Relaxed structures from a DFT study of a Si vacancy near the interface of SiO2 on Si0.75Ge0.25(110) strained to Si

They can include metastable forms and reference structures, such as a clean host or a free molecule. Learned potentials proposed many of the starting structures, and made any amorphous part.

A periodic cell (Ge24H6O73Si127, charge +2), relaxed in r2SCAN:
230
Lattice="10.8886 0 0 0 11.5491 0 -0.1192 0.8476 31.2664" pbc="T T T"
Si 1.517 4.104 0.534
Si 1.503 0.335 0.605
Si 7.939 2.169 0.621
Si 7.974 6.088 0.623
Si 1.475 7.91 0.639
Si 2.871 6.046 0.669
Si 2.735 9.892 0.694
Si 6.64 0.225 0.843
Si 2.909 2.214 0.763
Si 6.692 4.145 0.825
Si 6.72 8.045 0.834
Si 8.081 9.945 0.793
Si 9.503 2.216 2.446
Si 0.029 4.13 2.448
Si 0.011 0.314 2.496
Si 9.505 6.034 2.457
Ge 0.024 7.96 2.561
Si 9.553 9.934 2.61
Si 4.04 6.059 2.707
Si 4 9.916 2.684
Si 5.358 0.259 2.777
Si 4.058 2.192 2.779
Ge 5.415 4.132 2.801
Ge 5.407 8.004 2.791
Si 1.254 0.283 4.525
Si 8.175 2.208 4.458
Si 1.297 4.172 4.479
Si 8.214 6.046 4.486
Si 6.797 0.304 4.609
Ge 2.623 2.211 4.634
Si 2.678 6.056 4.598
Si 1.311 7.954 4.595
Ge 2.654 9.91 4.628
Ge 8.189 9.913 4.589
Si 6.859 4.141 4.656
Si 6.837 7.952 4.668
Si -0.023 0.261 6.498
Si 5.463 0.269 6.547
Ge 9.487 2.194 6.471
Ge 0.019 4.164 6.499
Si 4.085 6.059 6.502
Si 9.512 6.089 6.459
Si -0.014 7.979 6.542
Ge 4.078 2.214 6.579
Si 5.471 4.152 6.555
Si 5.44 7.979 6.561
Si 4.09 9.91 6.552
Si 9.546 9.901 6.557
Ge 1.361 0.27 8.45
Ge 8.138 6.065 8.411
Si 6.798 0.296 8.474
Si 2.732 2.221 8.543
Si 8.144 2.206 8.455
Si 1.374 4.129 8.5
Si 6.782 4.113 8.485
Ge 2.765 6.079 8.506
Si 1.347 8.014 8.465
Si 6.761 8.008 8.512
Si 2.752 9.88 8.5
Si 8.125 9.909 8.468
Si 9.617 9.888 10.248
Si 9.487 2.197 10.388
Si 0.014 4.077 10.415
Ge 9.55 6.043 10.387
Ge 5.436 11.802 10.445
Si -0.032 0.286 10.457
Si 4.033 2.224 10.49
Ge 5.439 4.143 10.46
Si 4.155 6.151 10.472
Si 0.033 7.982 10.455
Si 5.533 8.081 10.512
Si 4.042 9.877 10.474
Si 8.149 2.16 12.328
Si 2.684 2.177 12.4
Si 1.342 4.114 12.354
Si 6.777 4.118 12.42
Ge 2.711 6.074 12.354
Ge 8.188 6.091 12.391
Si 1.328 8.023 12.416
Si 2.722 9.902 12.425
Si 1.343 11.795 12.366
Si 6.749 11.814 12.426
Ge 6.969 8.28 12.529
Si 4.063 2.188 14.295
Ge 9.518 2.208 14.262
Si 0.032 4.125 14.3
Si 5.435 4.084 14.343
Si 9.542 6.028 14.325
Ge 4.136 6.103 14.319
Si 10.828 7.963 14.316
Si 9.35 9.785 14.289
Ge 10.819 11.716 14.293
Si 5.462 8.096 14.441
Si 4.01 9.932 14.417
Si 5.426 11.808 14.355
Si 2.758 2.141 16.245
Si 1.471 4.107 16.152
Ge 8.073 6.048 16.202
Si 2.726 6.058 16.245
Si 8.05 9.892 16.236
Ge 8.2 2.193 16.281
Si 6.733 4.088 16.285
Si 1.297 11.825 16.309
Si 6.752 11.832 16.288
Ge 1.265 7.998 16.363
Si 6.684 8.01 16.443
Si 2.684 9.93 16.392
Si 0.197 4.197 18.084
Si 9.51 5.935 18.061
Si 4.075 2.167 18.216
Si 9.66 2.333 18.193
Si 5.413 4.103 18.246
Si 4.005 5.999 18.212
Si 9.402 9.97 18.159
Si 5.43 11.798 18.237
Si 10.646 7.972 18.26
Si -0.051 11.815 18.267
Si 5.275 7.939 18.403
Si 3.983 9.969 18.402
O 8.573 5.506 19.345
H 3.136 2.154 19.376
O 8.611 2.764 19.383
O 1.037 4.333 19.504
O 3.057 6.011 19.548
O 8.469 10.119 19.505
O 6.363 4.103 19.595
O 0.855 11.574 19.611
O 6.399 11.753 19.56
O 6.08 7.658 19.821
O 3.115 10.266 19.772
Si 7.943 4.135 19.951
Si 1.896 5.344 20.452
Si 7.406 10.87 20.471
Si 0.256 7.93 20.556
Si 1.763 10.654 20.601
O 0.977 6.548 21.017
O 1.056 9.261 21.008
H 9.804 7.973 21.167
O 6.641 9.714 21.296
Si 6.097 8.19 21.352
O 8.267 4.148 21.5
O 8.099 11.893 21.502
O 2.521 4.53 21.676
O 4.614 8.23 22.006
O 1.961 11.482 21.952
O 6.981 7.216 22.309
O 3.118 2.114 22.575
O 4.973 3.998 22.575
Si 3.38 3.701 22.747
Si 7.721 0.847 23.002
O 6.637 2.035 22.987
Si 8.738 4.618 22.959
O 9.192 6.181 23.014
Si 2.106 0.999 23.166
O 9.984 3.733 23.444
Si 8.103 7.288 23.5
O 0.735 1.715 23.636
Si 6.103 3.425 23.605
Si 4.438 8.352 23.619
O 8.413 8.883 23.658
O 9.063 1.282 23.757
O 7.385 4.389 23.839
O 7.027 11.182 23.776
O 3.19 9.287 23.985
Si 10.231 2.304 24.175
O 4.129 6.873 24.222
O 5.816 8.949 24.243
O 2.952 4.064 24.273
Si 7.227 9.732 24.415
O 2.707 11.789 24.465
O 0.782 10.118 24.836
H 0.34 9.27 24.911
O 5.355 3.267 25.042
Si 2.383 10.283 24.98
O 7.833 6.864 25.058
Si 3.914 3.807 25.564
O 10.137 2.546 25.781
Si 3.626 6.703 25.758
O 2.022 6.957 25.859
O 7.589 9.944 25.975
O 10.305 7.18 26.119
O 9.095 4.9 26.334
O 4.029 5.239 26.319
Si 8.829 6.494 26.285
H 6.674 0.731 26.5
O 3.274 2.694 26.527
O 2.863 10.03 26.513
O 4.382 7.856 26.591
Si 9.477 3.452 26.948
Si 0.819 7.046 26.93
Si 6.767 10.91 27.003
O 5.306 10.291 27.205
Si 4.072 9.285 27.287
O 8.136 2.817 27.614
O 8.159 7.055 27.641
O 1.382 1.321 27.792
Si 2.657 2.294 27.949
O 0.874 5.776 27.902
O 1.026 8.321 27.89
O 10.484 3.588 28.214
O 7.48 10.893 28.458
O 9.87 12.046 28.55
O 2.183 3.641 28.728
O 9.691 9.441 28.713
Si 0.797 4.471 28.822
O 3.742 1.497 28.857
O 7.394 4.968 28.943
O 3.852 8.895 28.852
Si 7.466 3.368 28.98
Si 7.443 6.567 28.992
Si 0.544 12.139 28.957
O 5.944 2.852 29.078
O 5.938 7.167 29.091
Si 0.367 9.197 29.055
O 1.118 10.632 29.145
Si 8.94 10.827 29.089
Si 4.773 8.003 29.844
Si 4.813 2.076 29.913
O 8.32 2.918 30.304
O 8.335 7 30.295
O 0.664 1.35 30.392
O 0.55 4.87 30.377
O 0.486 8.522 30.524
O 3.8 6.987 30.659
O 8.878 10.918 30.704
O 5.524 0.914 30.788
H 3.575 10.762 30.834
O 4.021 3.065 30.926
O 5.509 9.016 30.873
H 5.584 5.043 30.989

A periodic cell (Ge24H6O73Si127), relaxed in r2SCAN:
230
Lattice="10.8886 0 0 0 11.5491 0 -0.1192 0.8476 31.2664" pbc="T T T"
Si 1.513 4.138 0.55
Si 1.5 0.367 0.62
Si 7.945 2.21 0.645
Si 7.979 6.126 0.633
Si 2.871 6.081 0.689
Si 1.472 7.943 0.666
Si 2.736 9.928 0.712
Si 2.908 2.248 0.778
Si 6.695 4.184 0.844
Si 6.721 8.082 0.842
Si 8.083 9.983 0.805
Si 6.645 0.265 0.871
Si 0.014 0.364 2.508
Si 9.505 2.264 2.469
Si 0.029 4.183 2.469
Si 9.499 6.082 2.479
Ge 0.024 8.006 2.585
Si 9.552 9.984 2.612
Si 4.037 6.1 2.728
Si 4.002 9.962 2.7
Si 5.359 0.31 2.797
Si 4.055 2.243 2.795
Ge 5.419 4.179 2.821
Ge 5.404 8.048 2.796
Si 1.255 0.342 4.54
Si 8.182 2.266 4.489
Si 1.292 4.232 4.509
Si 8.206 6.108 4.517
Si 6.792 0.365 4.635
Si 2.681 6.111 4.627
Si 1.31 8.004 4.622
Ge 2.65 9.966 4.637
Ge 8.191 9.973 4.588
Ge 2.622 2.273 4.652
Si 6.861 4.192 4.68
Si 6.832 8.013 4.677
Si -0.013 0.322 6.508
Ge 9.498 2.256 6.507
Ge 0.011 4.252 6.535
Si 4.09 6.119 6.538
Si 9.498 6.163 6.497
Si 9.543 9.969 6.543
Si 5.444 0.339 6.572
Ge 4.053 2.295 6.617
Si 5.473 4.215 6.58
Si -0.01 8.044 6.565
Si 5.434 8.049 6.575
Si 4.078 9.97 6.567
Si 8.171 9.983 8.431
Ge 1.348 0.331 8.487
Si 6.791 0.343 8.485
Si 8.13 2.262 8.477
Si 6.777 4.176 8.518
Ge 8.122 6.142 8.464
Si 1.334 8.056 8.512
Si 6.774 8.108 8.513
Si 2.748 9.929 8.515
Si 2.656 2.32 8.559
Si 1.33 4.258 8.563
Ge 2.808 6.178 8.57
Si 10.836 0.301 10.441
Ge 5.369 0.387 10.421
Si 9.488 2.242 10.407
Si 9.471 9.944 10.374
Si 3.98 2.314 10.468
Ge 5.425 4.213 10.493
Si 10.802 4.189 10.477
Ge 9.386 6.181 10.549
Si 4.264 6.293 10.549
Si -0.024 8.06 10.454
Si 4.076 9.937 10.472
Si 5.718 8.262 10.61
Ge 7.82 9.685 12.115
Si 8.133 2.189 12.329
Si 1.335 11.782 12.349
Si 2.646 2.185 12.394
Si 1.323 4.136 12.354
Ge 2.713 6.093 12.362
Si 1.299 8.022 12.407
Si 2.735 9.881 12.41
Si 6.742 11.832 12.357
Si 6.759 4.105 12.462
Ge 7.864 6.23 12.599
Ge 9.519 2.164 14.247
Si 9.281 9.71 14.203
Si 4.02 2.086 14.3
Si -0.01 4.114 14.284
Si 9.482 6.019 14.335
Si 5.636 7.804 14.296
Si 10.809 7.938 14.327
Si 4.168 9.756 14.3
Ge 10.793 11.645 14.265
Si 5.414 11.753 14.294
Si 5.38 3.979 14.352
Ge 4.104 6.004 14.357
Si 1.431 4.04 16.143
Si 2.708 2.07 16.227
Si 8.046 9.823 16.208
Si 1.325 11.706 16.246
Si 6.747 11.761 16.232
Ge 8.194 2.13 16.265
Si 6.727 4.023 16.269
Si 2.704 5.976 16.27
Ge 8.085 5.979 16.257
Ge 1.28 7.924 16.335
Si 2.772 9.808 16.295
Si 6.682 7.927 16.402
Si 0.194 4.131 18.084
Si 9.522 5.868 18.098
Si 9.388 9.91 18.123
Si 4.063 2.097 18.18
Si 9.674 2.257 18.164
Si 5.421 4.023 18.228
Si 4.019 5.922 18.209
Si 10.653 7.925 18.245
Si -0.028 11.723 18.212
Si 5.432 11.734 18.184
Si 5.283 7.869 18.365
Si 3.999 9.898 18.351
H 3.158 2.077 19.369
O 8.645 2.671 19.391
O 8.604 5.426 19.402
O 1.062 4.265 19.498
O 8.485 10.084 19.5
O 6.392 11.702 19.527
O 6.381 4.005 19.58
O 3.099 5.94 19.575
O 0.847 11.508 19.591
O 3.118 10.21 19.725
O 6.082 7.605 19.804
Si 7.958 4.037 19.944
Si 1.903 5.291 20.437
Si 7.403 10.83 20.436
Si 0.272 7.889 20.525
Si 1.775 10.598 20.562
O 0.983 6.498 20.994
O 1.088 9.206 21.012
H 9.836 7.938 21.172
Si 6.099 8.15 21.321
O 6.647 9.673 21.281
O 8.242 4.035 21.511
O 8.07 11.862 21.488
O 2.496 4.492 21.695
O 1.973 11.444 21.918
O 4.619 8.194 21.996
O 6.97 7.178 22.301
O 3.104 2.08 22.588
O 4.958 3.963 22.586
Si 3.363 3.667 22.751
Si 8.725 4.559 22.943
Si 7.701 0.808 22.985
O 6.602 1.985 23.006
O 9.177 6.123 22.986
Si 2.088 0.95 23.139
O 9.983 3.697 23.45
Si 8.102 7.241 23.475
O 0.711 1.655 23.625
Si 6.091 3.389 23.609
Si 4.446 8.314 23.603
O 8.42 8.836 23.64
O 9.036 1.255 23.753
O 7.381 4.343 23.843
O 7.025 11.134 23.765
O 3.201 9.252 23.975
Si 10.216 2.264 24.171
O 4.125 6.843 24.223
O 5.822 8.902 24.24
O 2.942 4.034 24.282
Si 7.235 9.685 24.396
O 2.685 11.748 24.448
H 0.362 9.186 24.843
O 0.783 10.048 24.828
O 7.844 6.828 25.043
Si 2.382 10.241 24.964
O 5.35 3.251 25.053
Si 3.908 3.789 25.569
O 10.12 2.515 25.781
Si 3.624 6.691 25.76
O 2.022 6.964 25.87
O 7.604 9.904 25.956
O 10.307 7.173 26.118
O 9.109 4.887 26.339
O 4.015 5.224 26.322
Si 8.832 6.479 26.282
H 6.703 12.253 26.445
O 3.276 2.679 26.539
O 2.865 10.005 26.499
O 4.392 7.839 26.589
Si 0.815 7.047 26.939
Si 9.48 3.435 26.953
Si 6.784 10.89 26.967
O 5.315 10.286 27.16
Si 4.085 9.275 27.273
O 8.137 2.819 27.631
O 8.158 7.053 27.631
O 1.388 1.322 27.802
O 0.871 5.768 27.897
O 1.014 8.316 27.909
Si 2.662 2.294 27.966
O 10.496 3.577 28.211
O 7.487 10.893 28.424
O 9.874 12.052 28.543
O 2.187 3.648 28.729
O 9.688 9.45 28.721
Si 0.798 4.471 28.832
O 3.869 8.909 28.84
O 3.749 1.507 28.875
O 7.395 4.982 28.933
Si 7.466 3.383 28.995
Si 7.446 6.581 28.997
Si 0.544 12.146 28.968
O 5.941 2.872 29.082
O 5.941 7.183 29.09
Si 0.362 9.204 29.072
O 1.117 10.638 29.14
Si 8.936 10.839 29.086
Si 4.814 2.103 29.934
Si 4.783 8.028 29.853
O 8.32 2.947 30.317
O 8.336 7.019 30.294
O 0.662 1.363 30.395
O 0.552 4.885 30.38
O 0.482 8.546 30.543
O 3.802 7.026 30.67
O 8.854 10.951 30.69
O 5.533 0.949 30.807
H 3.56 10.789 30.838
O 4.015 3.1 30.927
O 5.528 9.051 30.858
H 5.597 5.078 30.998

A periodic cell (Ge24H6O73Si127, charge -2), relaxed in r2SCAN:
230
Lattice="10.8886 0 0 0 11.5491 0 -0.1192 0.8476 31.2664" pbc="T T T"
Si 1.509 0.327 0.643
Si 1.514 4.097 0.557
Si 7.984 6.083 0.641
Si 7.951 2.162 0.654
Si 2.872 6.037 0.704
Si 1.477 7.904 0.668
Si 2.744 9.886 0.732
Si 2.913 2.209 0.793
Si 8.088 9.939 0.819
Si 6.643 0.218 0.865
Si 6.702 4.138 0.854
Si 6.725 8.039 0.853
Si 0.021 0.303 2.527
Si 9.51 2.201 2.478
Si 0.033 4.121 2.47
Si 9.51 6.026 2.472
Ge 0.03 7.954 2.586
Si 9.55 9.928 2.634
Si 4.045 6.046 2.734
Si 4.008 9.906 2.722
Si 5.37 0.25 2.8
Si 4.064 2.184 2.803
Ge 5.427 4.123 2.831
Ge 5.414 7.994 2.806
Si 8.19 2.191 4.502
Si 1.304 4.157 4.506
Si 8.223 6.044 4.507
Si 1.26 0.269 4.565
Si 6.801 0.291 4.644
Si 2.685 6.045 4.628
Si 1.316 7.944 4.631
Ge 8.204 9.903 4.623
Ge 2.634 2.199 4.663
Si 6.878 4.127 4.686
Si 6.842 7.944 4.687
Ge 2.666 9.9 4.668
Si 0.004 0.229 6.545
Ge 9.506 2.164 6.521
Ge 0.015 4.159 6.521
Si 4.091 6.045 6.538
Si 9.522 6.085 6.475
Si 5.467 0.257 6.588
Ge 4.08 2.209 6.623
Si 5.482 4.143 6.581
Si 0.004 7.978 6.579
Si 5.455 7.965 6.59
Si 4.1 9.888 6.603
Si 9.536 9.889 6.599
Ge 8.153 6.062 8.425
Si 6.801 0.258 8.517
Si 8.134 2.186 8.491
Si 1.353 4.141 8.528
Si 6.788 4.105 8.516
Si 1.351 7.994 8.529
Si 6.768 7.998 8.541
Si 8.164 9.889 8.504
Ge 1.378 11.772 8.528
Si 2.678 2.214 8.553
Ge 2.78 6.075 8.551
Si 2.816 9.828 8.59
Si 9.51 2.184 10.411
Si -0.04 4.12 10.433
Si 3.993 2.196 10.469
Ge 5.404 4.106 10.475
Ge 9.451 6.078 10.484
Si 4.226 6.176 10.49
Si -0.033 8.021 10.453
Si 9.421 9.883 10.491
Ge 5.396 11.817 10.47
Si 10.828 11.773 10.462
Si 4.196 9.755 10.552
Si 5.815 7.964 10.693
Si 8.128 2.188 12.32
Si 1.329 4.137 12.346
Ge 7.739 6.289 12.3
Ge 7.779 9.658 12.319
Si 2.647 2.184 12.396
Si 6.79 4.097 12.41
Ge 2.729 6.09 12.358
Si 1.306 8.017 12.4
Si 2.756 9.869 12.432
Si 1.353 11.771 12.36
Si 6.791 11.832 12.407
Ge 9.53 2.224 14.231
Si 10.817 4.225 14.235
Si 9.358 6.13 14.166
Si 9.328 9.828 14.246
Si 4.032 2.176 14.3
Si 5.395 4.08 14.306
Ge 4.191 6.163 14.324
Si 10.778 7.988 14.3
Si 5.686 8.053 14.255
Ge 10.832 11.724 14.306
Si 5.394 11.828 14.307
Si 4.12 9.841 14.383
Si 1.411 4.147 16.091
Si 2.701 2.178 16.218
Ge 8.184 2.197 16.244
Si 6.728 4.101 16.233
Si 2.731 6.055 16.217
Ge 8.046 6.084 16.164
Si 8.048 9.894 16.229
Si 6.736 11.826 16.241
Ge 1.276 7.981 16.3
Si 2.716 9.913 16.333
Si 1.317 11.822 16.29
Si 6.633 8.03 16.398
Si 0.17 4.213 18.028
Si 9.494 5.948 18.011
Si 9.655 2.334 18.143
Si 9.387 9.984 18.127
Si 4.065 2.188 18.165
Si 5.421 4.106 18.189
Si 4.013 5.994 18.175
Si 10.645 7.986 18.204
Si -0.051 11.816 18.23
Si 5.411 11.797 18.187
Si 5.274 7.942 18.364
Si 3.968 9.96 18.364
O 8.573 5.514 19.328
H 3.166 2.187 19.362
O 8.638 2.759 19.385
O 1.018 4.343 19.466
O 8.491 10.121 19.525
O 6.374 11.744 19.543
O 6.364 4.087 19.565
O 3.108 5.962 19.563
O 0.82 11.599 19.628
O 6.063 7.649 19.82
O 3.088 10.262 19.759
Si 7.943 4.133 19.894
Si 1.889 5.34 20.4
Si 7.394 10.869 20.429
Si 0.249 7.925 20.478
Si 1.733 10.647 20.562
O 0.999 6.561 20.983
O 1.017 9.265 21.014
H 9.817 7.938 21.144
Si 6.095 8.2 21.321
O 6.646 9.721 21.304
O 8.231 4.155 21.47
O 8.067 11.894 21.496
O 2.456 4.514 21.67
O 4.621 8.247 22.015
O 1.924 11.448 21.962
O 6.965 7.231 22.318
O 3.084 2.104 22.585
O 4.93 3.992 22.561
Si 3.333 3.699 22.72
Si 8.705 4.615 22.916
Si 7.686 0.841 22.98
O 6.597 2.025 22.987
O 9.177 6.171 23.014
Si 2.07 0.98 23.147
O 9.945 3.724 23.427
Si 8.096 7.289 23.487
O 0.692 1.689 23.633
Si 6.071 3.428 23.577
Si 4.454 8.353 23.616
O 8.422 8.884 23.66
O 9.02 1.277 23.762
O 7.355 4.389 23.811
O 7.007 11.179 23.78
O 3.217 9.302 23.995
Si 10.193 2.303 24.16
O 4.126 6.878 24.221
H 0.39 9.621 24.187
O 2.924 4.062 24.26
O 5.823 8.938 24.274
Si 7.232 9.73 24.411
O 2.659 11.78 24.465
O 5.334 3.275 25.024
O 7.817 6.865 25.049
O 0.815 9.907 24.999
Si 2.395 10.268 24.998
Si 3.891 3.804 25.544
Si 3.602 6.701 25.748
O 10.113 2.549 25.77
O 2.001 6.944 25.837
O 7.613 9.953 25.967
O 10.277 7.15 26.129
O 9.045 4.886 26.332
O 4.008 5.235 26.304
Si 8.799 6.486 26.285
O 3.264 2.687 26.511
O 2.891 10.069 26.53
H 6.653 12.264 26.504
O 4.348 7.849 26.594
Si 0.801 7.063 26.912
Si 9.464 3.45 26.951
Si 6.783 10.897 27.007
O 5.338 10.247 27.215
Si 4.074 9.277 27.305
O 8.143 2.797 27.636
O 8.122 7.052 27.635
O 1.385 1.327 27.8
Si 2.662 2.3 27.948
O 0.878 5.795 27.896
O 1.029 8.331 27.875
O 10.494 3.608 28.193
O 7.506 10.897 28.451
O 9.887 12.044 28.563
O 2.19 3.66 28.697
O 9.707 9.442 28.72
O 3.756 1.507 28.843
Si 0.804 4.49 28.819
O 7.399 4.958 28.921
O 3.853 8.887 28.863
Si 7.47 3.359 29.003
Si 7.426 6.558 29
Si 0.561 12.139 28.977
O 5.944 2.851 29.082
O 5.914 7.141 29.083
Si 0.385 9.196 29.06
O 1.138 10.631 29.127
Si 8.957 10.826 29.108
Si 4.813 2.079 29.929
Si 4.771 7.991 29.866
O 8.325 2.918 30.317
O 8.321 6.994 30.29
O 0.689 1.344 30.404
O 0.565 4.87 30.372
O 0.516 8.521 30.519
O 3.792 6.983 30.67
O 8.88 10.915 30.711
O 5.53 0.918 30.791
O 4.002 3.067 30.915
O 5.536 9.007 30.859
H 3.565 10.752 30.854
H 5.615 5.027 30.996

A periodic cell (Ge24H6O73Si127, charge -1, net moment 1 μB), relaxed in r2SCAN:
230
Lattice="10.8886 0 0 0 11.5491 0 -0.1192 0.8476 31.2664" pbc="T T T"
Si 1.521 0.279 0.638
Si 7.954 2.107 0.642
Si 1.517 4.033 0.565
Si 1.473 7.855 0.65
Si 2.861 5.979 0.702
Si 7.976 6.032 0.654
Si 2.744 9.831 0.725
Si 6.64 0.167 0.847
Si 2.923 2.155 0.8
Si 6.702 4.079 0.848
Si 6.724 7.993 0.844
Si 8.093 9.895 0.81
Si 0.02 0.228 2.519
Si 9.506 2.123 2.471
Si 0.029 4.042 2.467
Si 9.515 5.953 2.465
Ge 0.027 7.887 2.574
Si 9.543 9.858 2.641
Si 4.042 5.979 2.724
Si 4.003 9.841 2.717
Si 5.374 0.175 2.791
Si 4.074 2.108 2.806
Ge 5.424 4.053 2.821
Ge 5.408 7.931 2.789
Si 8.183 2.098 4.49
Si 1.309 4.064 4.495
Si 8.22 5.958 4.484
Si 1.251 0.181 4.562
Si 6.792 0.205 4.644
Si 2.679 5.962 4.61
Si 1.317 7.866 4.617
Ge 8.195 9.819 4.632
Ge 2.635 2.106 4.658
Si 6.877 4.04 4.671
Si 6.839 7.858 4.66
Ge 2.664 9.822 4.665
Si 9.547 5.98 6.426
Ge 9.499 2.052 6.506
Ge 0.008 4.034 6.497
Si 4.085 5.943 6.512
Si 5.442 7.872 6.546
Si 0.001 11.666 6.549
Ge 4.066 2.111 6.626
Si 5.476 4.043 6.559
Si 0.003 7.889 6.564
Si 4.098 9.799 6.6
Si 9.523 9.785 6.614
Si 5.466 11.714 6.596
Ge 8.171 5.949 8.349
Si 8.145 2.088 8.484
Si 1.303 4.008 8.522
Si 6.789 3.998 8.486
Ge 2.703 5.933 8.469
Si 1.356 7.894 8.508
Si 6.783 7.872 8.461
Si 8.159 9.783 8.541
Ge 1.374 11.645 8.542
Si 6.814 11.707 8.522
Si 2.665 2.09 8.563
Si 2.848 9.708 8.608
Si 9.505 2.115 10.415
Ge 5.352 3.919 10.4
Si 4.084 5.925 10.394
Ge 9.474 6.033 10.406
Si 3.987 2.004 10.473
Si 10.845 4.046 10.469
Si 5.67 7.617 10.497
Si 0.026 7.941 10.461
Si 9.489 9.786 10.504
Ge 5.463 11.652 10.507
Si 10.842 11.716 10.498
Si 4.234 9.604 10.594
Ge 7.467 6.286 11.812
Si 8.169 2.185 12.347
Si 6.717 4.063 12.329
Ge 2.712 6.022 12.338
Si 2.663 2.149 12.398
Si 1.305 4.087 12.407
Si 1.312 7.953 12.44
Si 2.754 9.811 12.443
Si 1.379 11.738 12.395
Si 6.84 11.761 12.472
Ge 8.244 9.786 12.588
Si 7.576 7.659 13.68
Ge 9.623 2.391 14.239
Si 4.065 2.176 14.291
Si 5.419 4.084 14.289
Si 10.823 4.495 14.266
Ge 4.125 6.088 14.337
Si 5.433 11.841 14.342
Si 10.825 7.839 14.358
Si 4.069 9.927 14.412
Ge 0.072 11.871 14.406
Si 9.64 9.893 14.491
Si 5.451 8.047 14.602
Ge 8.031 6.344 15.845
Si 1.461 4.137 16.044
Ge 8.215 2.314 16.211
Si 6.792 4.256 16.165
Si 2.81 2.226 16.257
Si 2.746 6.048 16.269
Ge 1.34 7.989 16.316
Si 8.082 9.982 16.295
Si 6.785 11.922 16.258
Si 2.735 9.95 16.39
Si 1.411 11.907 16.375
Si 6.617 8.139 16.629
Si 9.534 6.048 17.714
Si 0.18 4.271 17.932
Si 9.664 2.415 18.123
Si 4.178 2.277 18.178
Si 5.502 4.211 18.165
Si 4.036 6.034 18.212
Si 10.676 8.032 18.173
Si 9.436 10.044 18.173
Si 5.473 11.855 18.216
Si -0.031 11.907 18.266
Si 3.98 10.05 18.432
Si 5.223 8.018 18.509
O 8.47 5.573 18.901
H 3.271 2.329 19.368
O 8.68 2.863 19.382
O 0.932 4.464 19.411
O 6.474 11.768 19.532
O 6.404 4.166 19.564
O 3.127 5.918 19.585
O 8.576 10.131 19.593
O 0.796 11.723 19.69
Si 8.001 4.286 19.77
O 3.071 10.412 19.778
O 6.021 7.672 19.931
Si 1.854 5.364 20.391
Si 0.242 7.956 20.461
Si 7.46 10.897 20.462
Si 1.702 10.728 20.592
O 0.996 9.317 20.937
O 1.027 6.622 20.985
H 9.807 7.952 21.116
O 8.436 4.55 21.285
O 6.672 9.775 21.33
Si 6.074 8.277 21.411
O 8.122 11.928 21.52
O 2.353 4.479 21.649
O 1.894 11.458 22.019
O 4.592 8.389 22.075
O 6.921 7.308 22.417
O 4.867 4.036 22.473
O 3.075 2.106 22.6
Si 3.284 3.709 22.691
Si 8.734 4.774 22.831
O 6.608 2.119 22.868
Si 7.676 0.917 22.972
O 9.194 6.317 23.098
Si 2.032 1.014 23.18
O 9.902 3.804 23.367
Si 6.052 3.512 23.459
O 0.663 1.776 23.597
O 7.321 4.505 23.605
Si 8.065 7.383 23.572
Si 4.403 8.451 23.676
O 8.36 8.98 23.748
O 8.979 1.373 23.787
O 6.954 11.289 23.785
Si 10.169 2.395 24.127
O 3.125 9.337 24.068
O 2.917 4.092 24.239
O 4.116 6.946 24.229
O 5.753 9.07 24.348
Si 7.17 9.855 24.459
O 2.601 11.847 24.528
O 5.362 3.354 24.933
H 0.335 9.26 24.946
O 0.74 10.127 25.011
O 7.777 6.919 25.116
Si 2.341 10.339 25.07
Si 3.914 3.832 25.5
O 10.134 2.636 25.737
Si 3.594 6.723 25.749
O 1.983 6.943 25.845
O 7.559 10.102 26.008
O 10.275 7.176 26.139
O 4.014 5.254 26.279
Si 8.789 6.515 26.316
O 9.024 4.918 26.35
O 3.327 2.697 26.48
H 6.462 0.78 26.629
O 4.321 7.865 26.616
O 2.904 10.112 26.582
Si 9.464 3.477 26.942
Si 0.797 7.052 26.934
Si 6.715 10.967 27.099
Si 4.049 9.273 27.363
O 5.34 10.205 27.379
O 8.154 2.793 27.621
O 8.143 7.072 27.682
O 1.414 1.328 27.774
Si 2.695 2.304 27.905
O 0.865 5.807 27.936
O 1.022 8.347 27.858
O 10.497 3.607 28.185
O 7.513 10.989 28.503
O 9.915 12.069 28.576
O 2.21 3.662 28.653
O 9.706 9.471 28.709
O 3.775 1.502 28.812
Si 0.816 4.468 28.817
O 7.42 4.937 28.927
O 3.794 8.818 28.903
Si 7.486 3.337 28.998
Si 7.426 6.536 29.019
Si 0.596 12.146 28.96
O 5.961 2.832 29.093
O 5.905 7.096 29.091
Si 0.381 9.206 29.052
O 1.152 10.631 29.125
Si 8.976 10.86 29.121
Si 4.819 2.053 29.916
Si 4.754 7.934 29.875
O 8.34 2.881 30.311
O 8.318 6.964 30.312
O 0.737 1.343 30.392
O 0.579 4.807 30.379
O 0.508 8.506 30.501
O 3.8 6.907 30.688
O 8.922 10.906 30.732
O 5.52 0.88 30.78
O 3.998 3.026 30.913
O 5.525 8.954 30.861
H 3.579 10.697 30.859
H 5.617 4.971 30.99
